First-principles data

Formula, System, Method, Remark, Result
Ca at the coincidence interface of Cu(111) with N-terminated TiN(111), "one solute atom per 0.66 nm², matched at 4:3 surface cells, rotated by 30°, TiN strained by -2.4% and -2.4%", RPBE, "not checked against measurements; an idealized interface, with no sites tried inside the TiN; may depend strongly on the coverage; the two sides sheared, so it depends on the coverage", "impurity segregation energy from substitutional solution in bulk copper, energetically most favourable site (negative if bound) -2.02 eV"
Au at the coincidence interface of Cu(111) with Si-terminated 3C-SiC(111), "one solute atom per 0.72 nm², matched at 13:9 surface cells, rotated by 13.9°, SiC strained by -1.4% and -1.4%", RPBE, "not checked against measurements; an idealized interface, with no sites tried inside the SiC", "impurity segregation energy from substitutional solution in bulk copper, energetically most favourable site (negative if bound) -0.40 eV"
Ta at the coincidence interface of Cu(111) with Ta-terminated trigonal Ta2N(0001), "most compressed Cu site, solute density 1/0.72 nm⁻², coincidence cell 13:9, twist 13.9°, ε(Ta₂N) = -1.2%, -1.2%", r2SCAN, "not checked against measurements; an idealized interface, with no sites tried inside the Ta2N; the solute relaxes over 1 Å off that site", energy of the segregated solute minus that of the solute on a substitutional site in bulk Cu -0.27 eV
Ge segregated at the Σ3 (112)[11̄0] symmetric tilt grain boundary in fcc Cu, "solute on a boundary-plane Cu site, areal density one per 0.63 nm²", r2SCAN, this method missed its lab check, energy of the segregated solute minus that of the solute on a substitutional site in bulk Cu -0.09 eV
interfacial Be in the Cu(111)/Si₃N₄(0001) coincidence interface (beta polymorph of Si₃N₄), "solute replacing the most open Cu atom, one per 0.50 nm², 9:1 surface-cell coincidence, 0° rotation, strain on Si₃N₄ -0.3% and -0.3%", r2SCAN, "not checked against measurements; an idealized interface, with no sites tried inside the Si3N4", energy of the segregated solute minus that of the solute on a substitutional site in bulk Cu 0.02 eV
interfacial Zr in a coherent heterostructure of Cu(111) and two h-BN layers, "1 solute per 0.66 nm², 1:1 surface unit cell match, twist angle 0°, BN strain 0.7% and 0.7%", RPBE+D4, "not checked against measurements; an idealized interface, with no sites tried inside the BN", "impurity segregation energy from substitutional solution in bulk copper, energetically most favourable site (negative if bound) -0.85 eV"
Y-segregated Cu(111)/Ru(0001) coincidence interface, "substitution on the most open Cu site at one solute atom per 0.72 nm², 13:12 surface-cell supercell, twisted 16.1°, Ru strained by -2.7% and -2.7%", r2SCAN, "not checked against measurements; an idealized interface, with no sites tried inside the Ru", energy of the segregated solute minus that of the solute on a substitutional site in bulk Cu -0.87 eV
In at the coincidence interface of Cu(111) with Ti(0001), "substituting on the most compressed Cu site, one solute atom per 0.66 nm², matched at 4:3 surface cells, rotated by 30°, Ti strained by -0.6% and -0.6%", r2SCAN, "not checked against measurements; an idealized interface, with no sites tried inside the Ti", energy of the segregated solute minus that of the solute on a substitutional site in bulk Cu -0.06 eV